Within r2SCAN+rVV10, cubic Ca6YTe8 in No. 225 is found to have a computed band gap in the presence of spin-orbit coupling of 0.00 eV.
monoclinic SrCu2F8 in No. 12 was studied in r2SCAN+rVV10, where its average atomic basin volume of strontium from Bader analysis equals 17.6 Å3, its average atomic basin volume of copper from Bader analysis equals 8.1 Å3 and its average atomic basin volume of fluorine from Bader analysis equals 14.6 Å3.
Within r2SCAN+SOC, triclinic FrPH in No. 1 is found to have a valence-band spin-splitting energy of 58 meV and a conduction-band spin splitting of 7 meV.
monoclinic HgPu(PO4)2 in No. 12 was studied in HSE06 hybrid DFT, where its computed smallest valence-to-conduction band separation at the same k-point equals 3.12 eV.
monoclinic Zr2Fe5SiB2 in No. 6 was studied in r2SCAN meta-GGA, where its Zr-4d N(EF) per eV per Zr atom equals 0.19, its Fe-3d N(EF) per eV per Fe atom equals 0.59, its Si-3p N(EF) per eV per Si atom equals 0.052 and its B-2p N(EF) per eV per B atom equals 0.075.
Within r2SCAN meta-GGA, tetragonal PtCu4Zn5 in No. 123 is found to have a L* of 90, an a* of -2, a CIELAB yellow-blue coordinate b* of 35 and a metric chroma C*ab of 35.
Within r2SCAN meta-GGA, tetragonal ScAgAs2 in No. 129 is found to have an absorption cross section per unit volume of a small sphere in water from 400 to 700 nm of 15 μm²/μm³ and an absorption cross section per unit volume of a small sphere in water from 700 to 1350 nm of 5.4 μm²/μm³.
Within r2SCAN meta-GGA, rhombohedral TiSnSe2 in No. 166 is found to have a reflectance at a wavelength of 450 nm of 38 %, a reflectance at a wavelength of 550 nm of 53 %, a reflectance at a wavelength of 633 nm of 52 % and a reflectance at a wavelength of 650 nm of 50 %.
InSeF in C2/m was studied in r2SCAN+rVV10, where its CB effective mass mn* within the layers equals 0.25 mₑ, its electron DOS effective mass equals 0.25 mₑ, its 300 K effective density of conduction-band states NC equals 3.1e+18 per cm³, its energy of the next conduction band above the lowest one equals 2.07 eV, its hole effective mass mh* equals 0.71 mₑ and its in-plane effective mass of holes equals 0.53 mₑ.
triclinic Ba6Ti2Nb10Si8O51 in No. 1 was studied in r2SCAN shifted to the HSE06 gap, where its refractive index n (λ → ∞) equals 1.95, its high-frequency dielectric constant ε∞ equals 3.79, its 589 nm refractive index equals 2.00, its birefringence Δn at long wavelengths equals 0.057, its 589 nm birefringence equals 0.062 and its Abbe number Vd equals 26.
Within r2SCAN+U+rVV10, trigonal Cs3CdMn2Cl9 in No. 164 is found to have a me* of 0.38 mₑ.
NbAuZnGa in Pmmm was studied in r2SCAN meta-GGA, where its unscreened Drude plasma frequency ħω_p equals 4.44 eV, its lowest unscreened intraband plasma energy over electric-field directions equals 3.90 eV, its lowest plasmon frequency equals 14.82 eV, its percentage of solar radiation absorbed by an opaque slab equals 51 %, its visible transmittance T_vis at a film thickness of 10 nm equals 31 % and its width of the hyperbolic region equals 0.00 eV.
Within r2SCAN+rVV10, antimony-121 Mössbauer spectra of orthorhombic Ba2GeSbTe5 in No. 36 is found to have an isomer shift at Sb nuclei (InSb standard) of -6.59 mm/s, an e²qQ for Sb of 4.39 mm/s, a zz component of the Sb electric-field-gradient tensor in its principal axis system of -10.0 ×10²¹ V/m² and a η of the EFG at Sb of 0.62.
Within r2SCAN meta-GGA, monoclinic Sr6ZnRu2O12 in No. 12 is found to have a Ru quadrupolar coupling magnitude of 9.88 MHz and a highest Ru NQR frequency of 2.72 MHz.
tetragonal Ni2RuZn in No. 123 was studied in r2SCAN meta-GGA, where its logarithmic volume derivative of the magnetic moment equals 3.68 and its modulus of hydrostatic compression equals 207 GPa.
tetragonal Sr2Pd4AuAs3 in No. 115 was studied in r2SCAN meta-GGA, where its average atomic basin volume of strontium from Bader analysis equals 18.3 Å3, its average atomic basin volume of palladium from Bader analysis equals 20.1 Å3, its average atomic basin volume of gold from Bader analysis equals 22.4 Å3 and its average atomic basin volume of arsenic from Bader analysis equals 21.1 Å3.